Computed values

## exchange reaction AlH₂(C₂H₅)(g) + BH₃(g) → AlH₃(g) + BH₂CH₂CH₃(g)
collision theory for hard spheres 5 Å across results
remark: not checked against measurements; no saddle was found, and the real rate may be far lower; the pair may be trapped as a complex
upper-bound log₁₀[k∞(100 °C)/(cm³ molec⁻¹ s⁻¹)]: -9.2
upper-bound log₁₀[k∞(200 °C)/(cm³ molec⁻¹ s⁻¹)]: -9.1
upper-bound log₁₀[k∞(300 °C)/(cm³ molec⁻¹ s⁻¹)]: -9.1
upper-bound log₁₀[k∞(400 °C)/(cm³ molec⁻¹ s⁻¹)]: -9.1

## O vacancy decorated with NH near the interface of amorphous HfO₂ on amorphous InGaZn₄O₇, 0.6 Å into the amorphous InGaZn4O7 from interface 1
TASK results
remark: one site in one model; a metastable level in HSE06; the passivant doesn't stay bonded at the defect; includes a wider rearrangement of the stack; an unsure charge correction; the same calculation in HSE06 missed its lab check
Fermi level above the amorphous InGaZn₄O₇ VBM at which charge states +5 and +4 have equal formation energy: 1.14 eV

## amorphous InGaZnO_x (In/Ga/Zn molar ratio 3/2/1), 12 O atoms (those within 4 Å of the defect) at an O vacancy (charge +2; the missing O was bonded to 1 In and 2 Ga; nearest metals In at 2.2 Å, Ga at 2.4 Å, Ga at 3.2 Å, In at 3.7 Å and Ga at 3.8 Å)
r²SCAN results
remark: not checked against measurements; a learned potential made the glass; without the cell's charged background, about 0.2 eV higher per unit of positive charge
initial-state contribution to the mean oxygen 1s binding-energy shift from the same atoms in the absence of the defect: 0.15 eV

## aniline adsorbed on AlN(10-10), with one OH on each top Al and one H on each top N, coverage 1.08 per nm², intact
r²SCAN+rVV10 results
remark: the surface is metastable, as it has a lower form
net charge of the adsorbed species by Bader partitioning: 0.04 e
vacuum level shift ΔE_vac due to adsorption: -0.29 eV

## β-Si₃N₄(0001) slab terminated by 6.0 OH and 6.0 NH per square nanometer of surface, Ta atom (in C16H40N4Ta, which has no bond to the surface; bonded to 4 N) of reacted Ta(NtBu)(NEt2)3 (turned into C16H40N4Ta (with H from the slab, with no bond to the surface)), coverage 0.67 per nm²
HSE06 ΔSCF on r²SCAN+rVV10 geometries results
remark: its lab check passed, but had no case like this; the surface is metastable, as it has a lower form; its calibration, in a metal, may not carry over; other products may be lower; less sure for a transition metal in a compound
BE(Ta 4f7/2) relative to E_vac of the surface prior to adsorption (single-line experimental calibration): 30.06 eV

## Si₀.₅Ge₀.₅(100) with OH at each dimer's Si site and H at its Ge site, arranged on alternate sides of the dimer row, band of the Si-O stretch of O bonded to Mo and Si (mixed with the Mo-O stretch of O bonded to Mo and Si; bend of GeH bonded to three Si; one mode per cell) at the reacting site after the step O-H* + MoO2Cl2 → O-MoO2Cl* + HCl, 1.2 nm² cell
rev-vdW-DF2 results
remark: one random arrangement of the alloy; the product may have lower forms
harmonic frequency: 490 cm^-1

## gaseous trihydrido(trimethylamine)aluminium (AlH3(NMe3)), C atom (bonded to 3 H and N; one of 3 alike), isolated molecule
CCSD(T) with a fixed core hole on r²SCAN+rVV10 geometries results
remark: its lab check passed, but lacked some of these elements
shift in C 1s core ionisation energy relative to carbon attached to 4 H in CH₄ gas: 1.40 eV

## SiO₂(101)-supported Co_2 (α-cristobalite phase, 2.4 –OSiMe3 and 2.4 –OH per nm² of surface), unreacted with the surface
HSE06+D3(BJ)//r²SCAN+rVV10 results
remark: the same calculation in r2SCAN+rVV10 missed its lab check; an atom lies within the surface; may include a change of the surface itself; rests on an intact structure that is metastable against reacting with the surface
energy change on going from the flat-lying to the heaped or upright form: 0.07 eV

## TiAl3 (I4/mmm), Cr migration by the vacancy mechanism, starting from Cr on Al's site and a vacancy of Al, whose lowest pair has Cr moved to Ti's site
optB86b-vdW on r²SCAN geometries results
remark: the same calculation in r2SCAN missed its lab check; an upper bound
activation energy for diffusion with a frozen-in vacancy concentration: 0.64 eV

## monolayer of MoS2, then modified (S replaced by 2 O: 5.7 per nm²), recoil ejection of SO3 from the surface, kick along the outward normal to the group SO3 as a whole with ligands that it shared with its neighbours, which has 1 S-O and 1 O-Mo bonds to the surface and whose S lies 0.71 Å below the highest atom, 1.40 nm² cell at 0 K
r²SCAN results
sulfur–oxygen bond length to the surface before the kick: 1.63 angstrom
oxygen–molybdenum bond length to the surface before the kick: 2.09 angstrom
mean r(S-O) in the group before the kick: 1.45 angstrom
net Bader charge on the group before the kick: 0.02 e
atoms-in-molecules (AIM) charge on the kicked S before the impulse: 3.93 e
avg. Bader charge (bonded Mo neighbors, pre-kick): 1.48 e

## polar orthorhombic (Pca21) Hf0.25Zr0.75O2 with Ca on 6.25% of the cation sites and compensating vacancies on 3.12% of the O sites, stress-free, one quasi-random Zr23Hf7Ca2O62 cell, lowest unconstrained path found for polarization reversal in 32 formula units
LDA results
remark: not checked against measurements
ΔEsw (switching barrier): 27.0 meV per formula unit

## aqueous MoO₂(OH)-OMoO₂OH + F⁻ reaction (Mo–O cleavage, MoO₃ cluster model), 6 further explicit waters, etchant at 1 mol/L, a path on which the metal first binds the new group
ωB97M-V/C-PCM//B3LYP-D4 results
remark: this method missed its lab check; includes the metal's uptake of water; the metal may hold too few waters; forms with a further bridge, which can be much lower, were left out
Gibbs free energy of association of the separated reactants into the reactant complex at 25 °C: -71.1 kJ/mol
Gibbs energy of activation for TS1 measured from the separated reactants (Mo-F formation and H transfer, 25 °C): -36.8 kJ/mol
intermediate free energy referenced to the free reactants (bond not yet broken, entering group other than water bonded to the metal, 25 °C): -98.2 kJ/mol
ΔG of the product complex vs. separated reactants (25 °C): -63.9 kJ/mol

## InP (indium phosphide), defect pair of a Mg substitutional on In and antisite P on the In sublattice, charge -1, C1 symmetry, local vibrational mode: the 3rd highest of 14 found about its light atoms
r²SCAN results
remark: further local modes may be missing
harmonic vibrational frequency: 370 cm^-1
harmonic mode frequency ω (64-site supercell, Brillouin zone sampled at one point): 374 cm^-1
ω_harm (²⁶Mg substituted for ²⁴Mg at the defect Mg): 364 cm^-1

## cubic yttrium oxide, defect pair of a N substitutional on O and a N substitutional on O, charge -1, spin 1/2, about C2 symmetry, nucleus: N with 4 Y at 2.25 to 2.35 Å, part of the defect and with the most spin, mean of 2 alike
HSE06 results
remark: this charge is never the stable one
principal component of A(¹⁴N) with the smallest absolute value: -2.79 MHz
intermediate-magnitude principal value of the ¹⁴N hyperfine tensor: -3.43 MHz
principal ¹⁴N hyperfine coupling constant of largest magnitude: 61.9 MHz
core-polarization correction to the ¹⁴N Fermi-contact hyperfine coupling: -22.6 MHz

## ζ-niobium pentoxide, Ce substitutional on Nb
r²SCAN results
d_min(Ce–O), q = +3: 2.14 angstrom
Ce dopant offset from the lattice site at q = +3: 0.12 angstrom
d_min(Ce–O), q = +2: 2.11 angstrom
Ce dopant offset from the lattice site at q = +2: 0.17 angstrom
d_min(Ce–O), q = -1: 2.05 angstrom
Ce dopant offset from the lattice site at q = -1: 0.10 angstrom

## a-Ga-Zn-O (cation ratio Ga:Zn = 1:5), Zn atom (bonded to 4 O; 2.46 Å from the defect) at interstitial H (charge -1; as a hydroxyl; nearest metals Zn at 2.4 Å, Zn at 2.4 Å, Zn at 2.5 Å, Ga at 2.6 Å and Zn at 2.8 Å)
LAK on r²SCAN geometries results
remark: such values missed their lab check; a learned potential made the glass; metals trap two of the electrons, and in HSE06 such forms are almost never as stable as charge +1
QCC C_Q for Zn-67: -22.0 MHz

## SiF₄* dissociation into SiF₃* and F* on Si-terminated TaSi₂(101̄2) with 3.9 preadsorbed Cl atoms per nm², 1.53 nm² cell
rev-vdW-DF2 results
length of the breaking Si-F bond in the transition state: 1.70 angstrom
transition-state imaginary-mode wavenumber with immobile slab atoms, sign dropped: 70 cm^-1
q_Bader(ads) at the TS: -0.40 e
ΔE_ZPE‡ for the forward reaction: -0.04 eV

## dissociation of adsorbed SiH(CH₃)₃ into adsorbed Si(CH₃)₃ and H on Br-precovered Mo(110) (5.3 Br atoms per nm²), 1.12 nm² cell
optB88-vdW//rev-vdW-DF2 results
remark: the same calculation in rev-vdW-DF2 missed its lab check on clean surfaces' barriers; the layer rearranges into a higher form than its reference, and a lower one may exist; the clean surface's value is doubtful; it binds differently on the clean surface
change in apparent activation energy relative to the clean surface, both measured from the gas phase: -0.04 eV

## alpha-Al2O3 (R-3c), Zn on Al's site next to a vacancy of Al, charge -2, spin 1, about C1 symmetry, nucleus: O with 3 Al at 1.87 to 1.93 Å, with the most spin
r²SCAN on HSE06 geometries results
remark: in a test radical the isotropic part was over 25% off the all-electron value
isotropic ¹⁷O HFCC: -45.4 MHz
¹⁷O anisotropic HFCC A_aniso (A∥ = A_iso + 2A_aniso): -54.5 MHz

## amorphous In-Ga-Zn oxide (In:Ga:Zn = 1:4:1), Ga atom (bonded to 5 O; 3.96 Å from the defect) at an O vacancy holding two H (charge +2; as one H on metal and a hydroxyl; the missing O was bonded to 1 In, 1 Ga and 1 Zn; nearest metals Ga at 2.0 Å, In at 2.2 Å, Zn at 2.2 Å, Ga at 3.2 Å and Ga at 3.8 Å)
LAK on r²SCAN geometries results
remark: such values missed their lab check; a learned potential made the glass
⁷¹Ga NMR quadrupolar coupling parameter C_Q: -13.9 MHz

## 4H-silicon carbide (No. 186), defect pair of a B substitutional on Si and a Mg substitutional on Si, 4H polytype, charge -2, spin 1/2, on the quasi-cubic site of Si and the quasi-cubic site of Si, about C1 symmetry, nucleus: B with 4 C at 1.67 to 1.78 Å, part of the defect, 1.67 Å from the atom with the most spin
PBEsol on HSE06 geometries results
¹¹B Fermi contact term A_iso: -13.5 MHz
dipolar hyperfine coupling T of ¹¹B (A∥ = a_iso + 2T): 1.09 MHz
¹¹B nuclear quadrupole coupling eQV_zz/h: -0.57 MHz
atomic spin population (Voronoi partitioning): 0.004 electrons

## HfO2 (Pca21), Y on Hf's site next to interstitial H, charge +1, spin 1/2, about C1 symmetry, nucleus: O with 3 Hf at 2.06 to 2.31 Å and 1 O at 2.36 Å, 2.36 Å from the atom with the most spin
r²SCAN on HSE06 geometries results
remark: the electron may be partly the host's own; in a test radical the isotropic part was over 25% off the all-electron value
isotropic ¹⁷O HFCC: -52.6 MHz
¹⁷O anisotropic HFCC A_aniso (A∥ = A_iso + 2A_aniso): -49.5 MHz

## interstitial Ir in amorphous La₂Hf₂O₇, charge +3, mean over cells' lowest sites
r²SCAN results
remark: a learned potential made the glass
atoms-in-molecules (AIM) charge on Ir: 1.21 e
total magnetic moment: 2 Bohr magnetons

## near-interface V_Al in a pseudomorphic Al₀.₂₅Ga₀.₇₅N/GaN(0001) heterostructure, 3.5 Å into the Al0.25Ga0.75N from interface 2, the N face, (000-1), of GaN against Al0.25Ga0.75N, at a site bonded to 4 N
HSE06 results
remark: one site in one model
integrated spin density in charge state 0: 3 Bohr magnetons
d_min(N–N) across the vacancy, q = 0: 3.44 angstrom
largest atomic Hirshfeld spin population, on N, charge state 0: 0.62 Bohr magnetons

## amorphous In-Ga oxide (In:Ga = 1:5), O atom (bonded to 1 In and 2 Ga; 2.78 Å from the defect) at an O vacancy holding one H (charge +1; as H on metal; the missing O was bonded to 1 In and 2 Ga; nearest metals Ga at 1.8 Å, In at 2.3 Å, Ga at 3.0 Å, Ga at 3.6 Å and Ga at 3.7 Å)
r²SCAN results
remark: such values missed their lab check; a learned potential made the glass; includes a lasting rearrangement of the glass
oxygen-17 quadrupolar coupling C_Q: 5.52 MHz
ηQ: 0.70

## interstitial Co in amorphous GeS₂, Fermi level at mid-gap
PBEsol on r²SCAN geometries results
remark: not checked against measurements; a learned potential made the glass; the guest binds to a flaw of the glass in some cells; this method may prefer other sites
minimum-energy charge state q: 0.00 e

## aqueous oxidation of the Si-Sb bond of SiH2(OH)-SbH2 (a cluster model of antimony-doped silicon) by peracetic acid with HF, 3 further explicit waters, etchant at 1 mol/L, its parts already together, one-step oxidation
ωB97M-V/C-PCM//B3LYP-D4 results
remark: this method missed its lab check
Gibbs free energy of association of the separated reactants into the reactant complex at 25 °C: 25.6 kJ/mol
ΔGTS relative to separated reactants, Si-O formation, Sb-O formation, Si-Sb scission, O-O scission and transfer of 5 H, 25 °C: 81.6 kJ/mol
ΔG of the product complex vs. separated reactants (25 °C): -433.6 kJ/mol

## near-interface oxygen vacancy in the Al₂O₃/As-terminated GaAs(001) stack, 2.2 Å into the amorphous Al2O3 from interface 1, the upper As-terminated (001) face of GaAs against Al2O3, total charge +1, reaction: H in the O vacancy → the vacancy + H on a nearby anion
r²SCAN results
remark: one path at one site in one model; more than one step, with one saddle converged; not checked against measurements
activation barrier in the forward direction: 2.01 eV
Ea,rev: 0.37 eV

## amorphous InGaZnO4 (cooled at 270 K/ps), O atom (bonded to 1 In and 2 Ga; 3.13 Å from the defect) at an O vacancy (charge +2; the missing O was bonded to 1 In, 1 Ga and 1 Zn; nearest metals Zn at 1.9 Å, In at 2.2 Å, Zn at 2.5 Å, Ga at 3.1 Å and Zn at 3.4 Å)
r²SCAN results
remark: such values missed their lab check; a learned potential made the glass; includes a lasting rearrangement of the glass; the sign means little, as η is near 1
oxygen-17 quadrupolar coupling C_Q: -2.68 MHz
ηQ: 0.94

## H-doped InGaZnO₄ (R3m, 1% of O sites, 4.9×10²⁰ cm⁻³), crystal with Ga and Zn in separate layers, periodic array of neutral dopants, site beside 1 Ga and 3 Zn, at the undoped r2SCAN lattice, no spin-orbit coupling
LAK on r²SCAN geometries results
remark: not checked against measurements
Fermi level relative to the conduction band minimum in the rigid-band model of the undoped host with the same number of electrons: 0.762 eV
DOS at the Fermi level in the rigid-band approximation (undoped host, same electron density): 1.2e+21 per eV per cm³

## a-Ga-Zn-O (cation ratio Ga:Zn = 1:2), O atom (bonded to 4 Zn; 3.43 Å from the defect) at interstitial H (charge +1; as a hydroxyl; nearest metals Ga at 2.4 Å, Zn at 2.4 Å, Zn at 2.5 Å, Zn at 2.9 Å and Zn at 3.0 Å)
HSE06 on r²SCAN geometries results
remark: such values missed their lab check; a learned potential made the glass; includes a lasting rearrangement of the glass; the sign means little, as η is near 1
oxygen-17 quadrupolar coupling C_Q: -1.49 MHz

## atomic H on Si-terminated tetragonal MoSi₂(112) with 1.8 C₆H₆ per nm² preadsorbed, 1.65 nm² cell
rev-vdW-DF2 results
remark: this method missed its lab check on clean surfaces; an adsorbed state may be short-lived; the clean surface's cell may differ in width
ΔΔE_ads vs. clean surface (positive = weaker binding): 0.16 eV